First-principles data

Q: What does r2SCAN meta-GGA give for the neutral O_i defect in Cs4SrSn3Se9 (R3) (34-atom cell)?
A: The largest shift of a host atom is 0.393 Å.

Task: estimate the HSE06 hybrid DFT result for the neutral Li_i defect in SrLa2RuO6 (R-3) (30-atom cell).
Answer: largest shift of a host atom 0.689 Å

Q: What does r2SCAN meta-GGA give for the neutral H_i defect in CaCr2Se4 (P2/m) (28-atom cell)?
A: The largest shift of a host atom is 0.152 Å.

Q: What does r2SCAN meta-GGA give for a neutral H interstitial in BaAu2Ga2 (I4/mmm) (25-atom cell)?
A: The largest shift of a host atom is 0.377 Å.

Q: What does r2SCAN meta-GGA give for the neutral V_Bi defect in SrBiAs (Cmcm) (30-atom cell) (remark: doubtful: the cells may differ in a second way, such as a distortion that only some of them made, so their differences needn't come from the stated change)?
A: The largest shift of a host atom is 0.332 Å.

Q: What does r2SCAN meta-GGA give for the neutral H_i defect in Ca3Ga5 (P21/m) (32-atom cell)?
A: The largest shift of a host atom is 0.172 Å.

Q: What does GGA-PBEsol give for the neutral H_i defect in BeCdHg6Se8 (P-42m) (32-atom cell)?
A: The largest shift of a host atom is 0.677 Å.

Q: What does r2SCAN meta-GGA give for the neutral N_i defect in Ca2Au3InAl4 (P-4m2) (30-atom cell)?
A: The largest shift of a host atom is 0.422 Å.

Q: What does r2SCAN meta-GGA give for the neutral La_i defect in La2ZnO2 (I4/mmm) (25-atom cell)?
A: The largest shift of a host atom is 2.549 Å.

Q: What does r2SCAN meta-GGA give for the neutral Pt_i defect in Y3Pt12Ga (P4/mmm) (32-atom cell)?
A: The largest shift of a host atom is 1.125 Å.

Task: estimate the r2SCAN meta-GGA result for a neutral Zr-on-In antisite in Zr2PdNi3In2 (P-4m2) (32-atom cell).
Answer: largest shift of a host atom 0.171 Å

Q: What does r2SCAN meta-GGA give for the neutral V_O defect (2-fold site) in Cu3P2O8 (R3) (26-atom cell) (remark: not the ground state)?
A: The largest shift of a host atom is 0.589 Å.

Task: estimate the r²SCAN+D3(BJ) result for the neutral S_i defect in ordered Hf0.8Zr0.2S1.8Se0.2 (P3m1) (45-atom cell).
Answer: largest shift of a host atom 1.044 Å

Q: What does r2SCAN meta-GGA give for a neutral N interstitial in Ta5V5Si6 (Amm2) (32-atom cell)?
A: The largest shift of a host atom is 0.168 Å.

Task: estimate the r2SCAN meta-GGA result for a neutral H interstitial in CsScHgF6 (P312) (27-atom cell) (remark: doubtful: a reported test of magnetic order or of stability may not show what is said of it).
Answer: largest shift of a host atom 1.375 Å

Task: estimate the r2SCAN meta-GGA result for the neutral H_i defect in ScGaAlN3 (Cmc21) (24-atom cell).
Answer: largest shift of a host atom 0.352 Å